{"compound": "monoclinic HfO2", "space_group": "P21/c", "system": "interstitial Ni, net spin 0 μB at charge +2 and 1 μB at charge +1", "method": "hybrid DFT (HSE06)", "remark": "a lower electronic state was found; the host also self-traps holes; such values missed their lab check", "emission FWHM at 0 K for hole capture in charge state +1 [eV]": 0.61}
{"compound": "HfZrO4", "space_group": "Pc", "system": "oxygen divacancy (v_O–v_O), O sites coordinated by 2 Hf + 2 Zr (mean bond 2.19 Å) and by 2 Hf + 2 Zr (mean bond 2.19 Å), magnetic moment 0 μB for q = 0 and 1 μB for q = -1, q = 0 in its metastable geometry", "method": "DFT (r2SCAN)", "remark": "one charge is never the lowest (negative U); the host also self-traps holes; such values missed their lab check", "emission FWHM at 0 K for hole capture in charge state -1 [eV]": 0.44}
{"compound": "corundum (Al2O3)", "system": "silicon–hydrogen defect pair (Si_Al–H_i), net spin moment: 0 μB for charge 0, 1 μB for charge -1", "method": "HISS", "remark": "such values missed their lab check", "emission FWHM at 0 K for hole capture in charge state -1 [eV]": 0.88}
{"compound": "GaN", "system": "aluminum–lithium defect pair (Al_Ga–Li_Ga), net spin moment: 1 μB for charge -1, 0 μB for charge -2", "method": "DD-r²SCAN", "remark": "such values missed their lab check", "FWHM at 0 K of the luminescence from electron capture by a centre of charge -1 [eV]": 0.48, "emission FWHM at 0 K for hole capture in charge state -2 [eV]": 0.36}